aqueous [Mo(C5H7O2)(H2O)4]²⁺, octahedral, quartet, ligand bound by 2 carbonyl O; ligand, in any protonation state: acetylacetonate by B3LYP-D4/C-PCM with no outer waters => bond length between Mo and the ligand's carbonyl O 2.036 angstrom, minimum Mo–O(H2O) bond distance 2.153 angstrom, longest Mo–O(H2O) bond 2.187 angstrom